NiAs-type MgSe (space group P63/mmc); PET-OMat-S (machine-learned potential); E − EZB 27.08 meV/atom
ZnTe (space group P6_422); r²SCAN; E − EZB 164.7 meV/atom
GaAs (space group P6_3/mmc); LDA (remark: doubtful: it includes the strain energy of another functional's geometry); E − EZB 302.4 meV/atom
SiC (space group P6_3/mmc); PET-OMAD-S (machine-learned potential); E − EZB 727.1 meV/atom
B1 MgTe; GGA-PBEsol; E − EZB -3.02 meV/atom
ZnO (space group P42/mnm); LDA (remark: doubtful: it includes the strain energy of another functional's geometry); E − EZB 30.38 meV/atom
BP (space group P6_3/mmc); PET-OMAD-S (machine-learned potential); E − EZB 1144 meV/atom
AlN (space group P-6m2); LDA (VWN) (remark: doubtful: it includes the strain energy of another functional's geometry); E − EZB 759.6 meV/atom